1. C2 Cr3 N3 Ta2 in P3m1, -2.25% biaxial strain in the (0001) plane: PBEsol+DMFT largest lasting magnetic moment of any d shell in the paramagnetic regime 0.246 μ_B, highest instantaneous on-site magnetic moment of the d electrons 1.890 μ_B, mass enhancement m*/m 1.246